amorphous In-Zn-O with In:Zn = 1:3, Zn atom (bonded to 4 O at 1.89 to 2.00 Å), defect-free, melt-quenched sample 7
functional: HSE06 on r2SCAN geometries
remark: such values missed their lab check; a learned potential made the glass
quadrupole coupling C_Q of ⁶⁷Zn: -16.8 MHz

a-InGaZnO (In:Ga:Zn = 1:4:1), Zn atom (bonded to 5 O; 2.91 Å from the defect) at an O vacancy holding one H (charge -1; as H on metal; the missing O was bonded to 2 Ga; nearest metals Ga at 1.9 Å, Ga at 2.3 Å, Zn at 2.6 Å, Ga at 2.9 Å and Zn at 3.0 Å)
functional: HSE06 on r2SCAN geometries
remark: such values missed their lab check; a learned potential made the glass; metals trap two of the electrons, and in HSE06 such forms are almost never as stable as charge +1
quadrupole coupling C_Q of ⁶⁷Zn: -13.0 MHz

a-InGaZnO (In:Ga:Zn = 1:3:6), Zn atom (bonded to 4 O; 3.66 Å from the defect) at an O vacancy holding two H (charge 0; as two H on metals; the missing O was bonded to 2 Ga and 1 Zn; nearest metals Ga at 1.8 Å, Ga at 1.9 Å, Zn at 2.5 Å, Ga at 2.6 Å and Zn at 3.2 Å)
functional: LAK on r2SCAN geometries
remark: such values missed their lab check; a learned potential made the glass
quadrupole coupling C_Q of ⁶⁷Zn: 13.0 MHz

amorphous In-Zn oxide (In:Zn = 1:5), Zn atom (bonded to 4 O; 2.35 Å from the defect) at interstitial H (charge +1; as a hydroxyl; nearest metals Zn at 2.3 Å, Zn at 2.4 Å, Zn at 2.5 Å, Zn at 2.6 Å and Zn at 3.1 Å)
functional: HSE06 on r2SCAN geometries
remark: such values missed their lab check; a learned potential made the glass
quadrupole coupling C_Q of ⁶⁷Zn: 20.7 MHz

amorphous In-Ga-Zn oxide (In:Ga:Zn = 3:1:1), Zn atom (bonded to 5 O at 1.95 to 2.22 Å), defect-free, quenched sample 7
functional: HSE06 on r2SCAN geometries
remark: such values missed their lab check; a learned potential made the glass; the sign means little, as η is near 1
quadrupole coupling C_Q of ⁶⁷Zn: -17.5 MHz

a-InGaZnO (In:Ga:Zn = 10:1:1), Zn atom (bonded to 4 O; 3.68 Å from the defect) at an O vacancy holding one H (charge +1; as H on metal; the missing O was bonded to 4 In; nearest metals In at 2.1 Å, In at 2.1 Å, In at 2.5 Å, In at 2.9 Å and Zn at 3.7 Å)
functional: r2SCAN
remark: such values missed their lab check; a learned potential made the glass
quadrupole coupling C_Q of ⁶⁷Zn: -16.3 MHz
field-gradient asymmetry η: 0.79

a-InGaZnO (In:Ga:Zn = 3:1:2), Zn atom (bonded to 5 O; 3.90 Å from the defect) at an O vacancy (charge 0; the missing O was bonded to 3 In and 1 Ga; nearest metals In at 1.5 Å, Ga at 1.8 Å, In at 2.3 Å, In at 2.4 Å and Zn at 3.0 Å)
functional: r2SCAN
remark: such values missed their lab check; a learned potential made the glass; it may ionize in a larger cell; the sign means little, as η is near 1
quadrupole coupling C_Q of ⁶⁷Zn: -13.9 MHz
field-gradient asymmetry η: 0.99

amorphous Ga-Zn-O with Ga:Zn = 1:5, Zn atom (bonded to 4 O at 1.96 to 2.04 Å) (the lower in coupling of 2 such), defect-free, melt-quenched sample 5
functional: r2SCAN
remark: such values missed their lab check; a learned potential made the glass
quadrupole coupling C_Q of ⁶⁷Zn: 25.4 MHz
field-gradient asymmetry η: 0.72

amorphous In-Zn-O with In:Zn = 1:2, Zn atom (bonded to 3 O and 1 H; to 4 O without the defect; 1.70 Å from the defect) at an O vacancy holding one H (charge -1; as H on metal; the missing O was bonded to 5 Zn; nearest metals Zn at 1.8 Å, Zn at 1.9 Å, Zn at 2.1 Å, Zn at 2.2 Å and Zn at 2.3 Å)
functional: HSE06 on r2SCAN geometries
remark: such values missed their lab check; a learned potential made the glass; it may ionize in a larger cell; metals trap two of the electrons, and in HSE06 such forms are almost never as stable as charge +1
quadrupole coupling C_Q of ⁶⁷Zn: 35.6 MHz

amorphous Ga-Zn-O with Ga:Zn = 1:1, Zn atom (bonded to 3 O and 1 H; to 4 O without the defect; 1.67 Å from the defect) at interstitial H (charge -1; as H on metal; nearest metals Zn at 1.6 Å, Zn at 1.7 Å, Ga at 2.8 Å, Ga at 3.3 Å and Zn at 3.4 Å)
functional: r2SCAN
remark: such values missed their lab check; a learned potential made the glass; usually not the lowest form at this charge; includes a lasting rearrangement of the glass; the sign means little, as η is near 1
quadrupole coupling C_Q of ⁶⁷Zn: -20.6 MHz
field-gradient asymmetry η: 0.98

a-InGaZnO (In:Ga:Zn = 2:1:3), Zn atom (bonded to 4 O; 3.21 Å from the defect) at two interstitial H from a split H2 (charge 0; as one H on metal and a hydroxyl; the metals nearest to either H are Zn at 1.7 Å, Zn at 1.8 Å, Zn at 2.2 Å, In at 2.6 Å and In at 2.8 Å)
functional: LAK on r2SCAN geometries
remark: such values missed their lab check; a learned potential made the glass
quadrupole coupling C_Q of ⁶⁷Zn: 19.3 MHz

amorphous Ga-Zn-O with Ga:Zn = 2:1, Zn atom (bonded to 4 O; 3.22 Å from the defect) at an O vacancy holding one H (charge -1; as H on metal; the missing O was bonded to 3 Ga; nearest metals Ga at 1.6 Å, Ga at 1.7 Å, Ga at 2.2 Å, Zn at 3.3 Å and Ga at 3.5 Å)
functional: r2SCAN
remark: such values missed their lab check; a learned potential made the glass; metals trap two of the electrons
quadrupole coupling C_Q of ⁶⁷Zn: 11.4 MHz
field-gradient asymmetry η: 0.43

InGaZnO₄ (amorphous, quench rate = 270 K/ps), Zn atom (bonded to 3 O; to 5 O without the defect; 2.27 Å from the defect) at an O vacancy with one H 4.0 Å away (charge +1; as H on metal; the missing O was bonded to 1 In and 2 Zn; the metals nearest to the vacant site are Zn at 1.8 Å, In at 2.2 Å, Zn at 2.3 Å, In at 2.8 Å and Ga at 3.1 Å)
functional: r2SCAN
remark: such values missed their lab check; a learned potential made the glass; includes a lasting rearrangement of the glass
quadrupole coupling C_Q of ⁶⁷Zn: 48.2 MHz
field-gradient asymmetry η: 0.56

amorphous In-Zn oxide (In:Zn = 2:1), Zn atom (bonded to 4 O; 3.75 Å from the defect) at an O vacancy (charge +2; the missing O was bonded to 1 In and 3 Zn; nearest metals Zn at 1.8 Å, Zn at 2.0 Å, In at 2.7 Å, Zn at 2.7 Å and In at 3.3 Å)
functional: LAK on r2SCAN geometries
remark: such values missed their lab check; a learned potential made the glass
quadrupole coupling C_Q of ⁶⁷Zn: -24.1 MHz

amorphous Ga-Zn oxide (Ga:Zn = 1:2), Zn atom (bonded to 5 O; 3.86 Å from the defect) at an O vacancy holding one H (charge -1; as H on metal; the missing O was bonded to 3 Ga; nearest metals Ga at 1.5 Å, Ga at 1.9 Å, Ga at 2.0 Å, Zn at 2.5 Å and Zn at 3.4 Å)
functional: HSE06 on r2SCAN geometries
remark: such values missed their lab check; a learned potential made the glass; it may ionize in a larger cell; metals trap two of the electrons, and in HSE06 such forms are almost never as stable as charge +1
quadrupole coupling C_Q of ⁶⁷Zn: 11.8 MHz

amorphous In-Ga-Zn oxide (In:Ga:Zn = 3:2:1), Zn atom (bonded to 4 O; 3.57 Å from the defect) at interstitial H (charge -1; as H on metal; nearest metals In at 1.8 Å, In at 2.2 Å, Ga at 3.0 Å, Zn at 3.6 Å and In at 3.7 Å)
functional: LAK on r2SCAN geometries
remark: such values missed their lab check; a learned potential made the glass; usually not the lowest form at this charge; includes a lasting rearrangement of the glass
quadrupole coupling C_Q of ⁶⁷Zn: 21.1 MHz

amorphous In-Zn oxide (In:Zn = 1:1), Zn atom (bonded to 5 O; 2.66 Å from the defect) at an O vacancy (charge 0; the missing O was bonded to 2 In and 2 Zn; nearest metals In at 1.4 Å, Zn at 1.7 Å, In at 2.6 Å, Zn at 2.7 Å and Zn at 3.0 Å)
functional: r2SCAN
remark: such values missed their lab check; a learned potential made the glass; it may ionize in a larger cell; the sign means little, as η is near 1
quadrupole coupling C_Q of ⁶⁷Zn: -15.1 MHz
field-gradient asymmetry η: 0.91

a-InGaZnO (In:Ga:Zn = 5:1:6), Zn atom (bonded to 4 O; 2.68 Å from the defect) at an O vacancy with one H 2.1 Å away (charge -1; as H on metal; the missing O was bonded to 2 In and 2 Zn; the metals nearest to the vacant site are In at 1.4 Å, Zn at 2.2 Å, Zn at 2.6 Å, Zn at 2.7 Å and In at 2.7 Å)
functional: LAK on r2SCAN geometries
remark: such values missed their lab check; a learned potential made the glass; the structure isn't a minimum in HSE06; it may ionize in a larger cell; metals trap two of the electrons, and in HSE06 such forms are almost never as stable as charge +1; the sign means little, as η is near 1
quadrupole coupling C_Q of ⁶⁷Zn: 13.0 MHz

a-InGaZnO (In:Ga:Zn = 1:1:4), Zn atom (bonded to 4 O; 3.84 Å from the defect) at an O vacancy (charge 0; the missing O was bonded to 1 In, 1 Ga and 2 Zn; nearest metals Ga at 1.6 Å, Zn at 1.7 Å, In at 2.1 Å, Zn at 2.6 Å and Ga at 3.3 Å)
functional: HSE06 on r2SCAN geometries
remark: such values missed their lab check; a learned potential made the glass
quadrupole coupling C_Q of ⁶⁷Zn: -26.6 MHz